Calculated properties

Formula, Symmetry, Case, Theory, Result, lab value
zinc-blende GeSi, -, -, HSE06 hybrid DFT, theoretical band gap Eg 1.19 eV, "Si0.5Ge0.5 (alloy, amorphous): optical gap 1.45 eV (film, hydrogenated a-Si,Ge:H, about 50 at.% Ge, glow discharge, Tauc plot)"
Rb2Cr6O13, C2/m, -, PBE+U, mean atomic volume 12.9 Å3/atom, -
CdS4Zn3, "P3m1, no. 156", [1-100] axis strained uniaxially by -1.2%, DFT (PBEsol), mean atomic volume 20.4 Å3/atom, -
Mo5Ru3, "C2/m, no. 12", -, DFT-LDA, "near-Fermi-level density of states (DOS, window half-width ≈ 0.2 eV) 1.019 states/eV per atom", -
Ge2SiSn, "R3m, no. 160", [0001] axis strained uniaxially by -1.2%, PET-MAD-S 1.6 (machine-learned potential), strain energy 1.171 meV atom⁻¹; uniaxial normal stress (compression negative) -1.286 GPa, -
O2SnSr, "R3m, no. 160", -, DFT (PBE), D_calc 5.115 g cm⁻³; mean NN distance 2.227 Å; lattice constant a 4.068 Å; unit cell dimension c 16.19 Å; average distance from the Sr site to its 4 nearest neighbors 2.500 Å, -
cubic AlLaO3, -, under biaxial strain of -3% in the (110) plane, PET-OMat-S (machine-learned potential), strain energy 28.31 meV atom⁻¹; mean in-plane stress σ∥ (positive = tensile) -14.43 GPa, -
CuMo9Ti2, "C2/m, no. 12", -, SevenNet-0 (machine-learned potential), lowest ω_opt(Γ) (< 0 if imaginary) 76.33 cm⁻¹, -
LiTaO3, Cmcm, -, DFT (PBE), theoretical band gap Eg 3.64 eV, LiTaO3 (R3c): band gap 4.7 eV
bixbyite In2O3, -, "-3% (001) biaxial strain, out-of-plane dimension fixed", PET-OMAD-S (machine-learned potential), strain energy 26.88 meV atom⁻¹; mean in-plane stress σ∥ (positive = tensile) -11.81 GPa, -
LiBSiSe4, I-4, -, DFT (PBEsol), lowest ω_opt(Γ) (< 0 if imaginary) 73.24 cm⁻¹, -
In4SSe3, "P3m1, no. 156", under biaxial strain of +1.5% in the (0001) plane, PBE+D3(BJ), strain energy 2.576 meV atom⁻¹; mean in-plane stress σ∥ (positive = tensile) 1.120 GPa, -